DFT results

crystal	symmetry	system	functional	remark	result
H at an interstitial site in amorphous In-Ga-Zn oxide (In:Ga:Zn = 2:2:1 at. ratio)	-	168-atom sample no. 7, Fermi level at the conduction band minimum, against ½H2	HSE06 (relaxed in HSE06)	a learned potential made the glass; not checked against measurements; includes a lasting rearrangement of the glass	lowest formation energy over all sites for a hydroxyl next to two trapped electrons at charge -1 -0.04 eV
an isolated pair of neutral F and Cl atoms	-	lowest electronic state found, spin-unrestricted	scalar-relativistic r2SCAN	-	mean-square total spin ⟨S²⟩ at a distance of 1.4 Å 0.00; mean-square total spin ⟨S²⟩ at a distance of 1.5 Å 0.00
monoclinic ZrO2	P21/c	Cu on Zr's site, charge 0, spin 1/2, about C1 symmetry, nucleus: Zr with 7 O at 2.05 to 2.28 Å, 2.11 Å from the atom with the most spin	DFT-HSE06	hardly checked against measurements for such a metal; the isotropic part is numerically unsure by about 3 MHz; the isotropic part lacks core polarization	⁹¹Zr hyperfine interaction tensor eigenvalue closest to zero 10.4 MHz; intermediate-magnitude principal value of the ⁹¹Zr hyperfine tensor 11.4 MHz; ⁹¹Zr principal hyperfine coupling constant of largest magnitude 12.7 MHz
enol tautomer of acetylacetone adsorbed on bare Cu(100)	-	coverage 0.99 per nm², intact	r2SCAN+rVV10 in VASP	this method missed its lab check	adsorption energy, negative when adsorption is favourable -0.97 eV
aluminum	No. 225	in tension along [221], other stresses relaxed	DFT-r2SCAN	-	volumetric strain at a tensile strain of 1% 0.4 %; volumetric strain at a tensile strain of 2.5% 1.1 %; volumetric strain at a tensile strain of 5% 2.4 %; volumetric strain at a tensile strain of 7.5% 3.6 %; volumetric strain at a tensile strain of 10% 4.6 %; volumetric strain at a tensile strain of 12.5% 5.4 %
an O vacancy near the interface of amorphous HfO2 on amorphous InGa3Zn2O8	-	5.0 Å into the amorphous InGa3Zn2O8 from interface 2, at a site bonded to 2 Ga + 1 In	TASK	one site in one model; the glass itself may hold the carrier; a nearby site is lower; a lower state of another sort isn't counted; includes a wider rearrangement of the stack; not converged with the cell's size; a lower structure may be missing; the same calculation in HSE06 missed its lab check	thermodynamic charge-state transition energy (+2/0) measured from the valence band top of amorphous InGa<sub>3</sub>Zn<sub>2</sub>O<sub>8</sub> 2.10 eV
CH<sub>3</sub>NC(CH<sub>2</sub>)NCH/Ru(10-11) adsorption system	-	-	rev-vdW-DF2	this method missed its lab check	ΔE<sub>f</sub> (vs. CH<sub>4</sub>(g), NH<sub>3</sub>(g), H<sub>2</sub>(g)) 3.34 eV
F at an interstitial site in amorphous In-Ga-Zn oxide (In:Ga:Zn = 3:1:1 at. ratio)	-	at a site where it rests at charge -1 as a fluoride ion, with F bonded to In at 2.20 Å, In at 2.26 Å, Fermi level at the conduction band minimum, against ½F2	HSE06 (relaxed in HSE06)	a learned potential made the glass; not checked against measurements; one site in one model	formation energy of the defect in the -1 charge state -3.40 eV
alpha-quartz GeO2	P3121	B on Ge's site, in the growth that favours it most, with chemical potentials relative to the elements of -4.7 eV for B and -3.08 eV for Ge	r2SCAN with HSE06 band edges	not checked against measurements	formation energy at the VBM for charge state +1 1.91 eV; formation energy at the VBM for charge state -1 4.60 eV; formation energy with the Fermi level at midgap 1.86 eV
layer of adsorbed N(CH<sub>3</sub>)<sub>2</sub> on Si-terminated HfSi(210) (lattice parameters b < c < a)	-	1.07 nm² cell	RPBE//rev-vdW-DF2	not checked against measurements	adsorbate formation energy, averaged over all adsorbates at 0.9/nm², with respect to CH<sub>4</sub>(g), NH<sub>3</sub>(g) and H<sub>2</sub>(g) 1.94 eV; adsorbate formation energy, averaged over all adsorbates at 1.9/nm², with respect to CH<sub>4</sub>(g), NH<sub>3</sub>(g) and H<sub>2</sub>(g) 1.95 eV; adsorbate formation energy, averaged over all adsorbates at 2.8/nm², with respect to CH<sub>4</sub>(g), NH<sub>3</sub>(g) and H<sub>2</sub>(g) 2.01 eV; adsorbate formation energy, averaged over all adsorbates at 3.7/nm², with respect to CH<sub>4</sub>(g), NH<sub>3</sub>(g) and H<sub>2</sub>(g) 2.04 eV; adsorbate formation energy, averaged over all adsorbates at 4.7/nm², with respect to CH<sub>4</sub>(g), NH<sub>3</sub>(g) and H<sub>2</sub>(g) 2.35 eV; adsorbate formation energy, averaged over all adsorbates at 5.6/nm², with respect to CH<sub>4</sub>(g), NH<sub>3</sub>(g) and H<sub>2</sub>(g) 2.84 eV
substitutional Ru at a site 4.6 Å below the Ta(110) surface	-	-	rev-vdW-DF2	this method missed its lab check on pure metals	substitution energy E<sub>sub</sub> (Ru on the Ta site, elemental solid reference states) -1.17 eV
N on O's site in amorphous In-Ga oxide (In:Ga = 1:2)	-	at an O site originally bonded to Ga at 1.88 Å, Ga at 1.94 Å, Ga at 2.03 Å, Ga at 2.07 Å, Fermi level at the conduction band minimum, against ½N2 and ½O2	DFT-HSE06	a learned potential made the glass; not checked against measurements, and a related check on crystals missed; one site in one model	formation energy of the defect in the +1 charge state 6.04 eV; formation energy of the defect in the -1 charge state 3.95 eV
Si–H oxidation in Si(SiH<sub>3</sub>)(SnH<sub>3</sub>)(OH)–H (SiGeSn model cluster) by HO<sub>2</sub>⁻(aq)	-	3 further explicit waters, etchant at 1 mol/L, multistep oxidation	PBE0-D3(BJ)/SMD//B3LYP-D4	this method missed its lab check	largest free energy barrier at 25 °C measured from the reactants or any preceding minimum 56.8 kJ/mol; decadic logarithm of the Eyring–Polanyi rate per bond in s⁻¹ at 25 °C with etchant at 1 mol dm⁻³ 2.8
gaseous Mn(MeCp)(CO)⁻	-	quartet, anion of: carbonyl(methylcyclopentadienyl)manganese	ωB97X-D3(BJ)	-	zero-point energy E<sub>ZP</sub> 3.190 eV
aqueous oxidation of the Si-Si bond of SiH2(OH)-SiH2PH2 (a cluster model of phosphorus-doped silicon) by HO2⁻	-	3 further explicit waters, etchant at 1 mol/L, multistep oxidation	r2SCAN-D4/SMD//B3LYP-D4	this method missed its lab check	Gibbs energy change ΔG for forming the prereaction complex from the separated reactants at 25 °C -18.8 kJ/mol; G<sub>rel</sub> of the 1st TS (forming Si–O bond, 25 °C, zero at separated reactants) 18.1 kJ/mol; Gibbs free energy change for forming the intermediate adduct from the separated reactants at 25 °C -4.1 kJ/mol; ΔG‡ of TS2 for Si–O formation with Si–Si cleavage, O–O cleavage and H transfer at 25 °C, measured from the separated reactants -19.8 kJ/mol; Gibbs free energy of the product complex relative to the separated reactants at 25 °C -536.0 kJ/mol
P42/nmc-phase Hf<sub>0.5</sub>Zr<sub>0.5</sub>O<sub>2</sub> whose cation sites are 6.25% Ca and whose O sites are 3.12% vacant, the vacancies compensating the dopant	-	clamped to the polar phase's (111) plane at 0% biaxial strain, in its own lowest orientation, one quasi-random Hf15Zr15Ca2O62 cell	HSE06 on r2SCAN+rVV10 geometries	not checked against measurements; the tetragonal cell is distorted, and is tetragonal only on average	calculated bandgap energy (counting any defect levels) 5.6 eV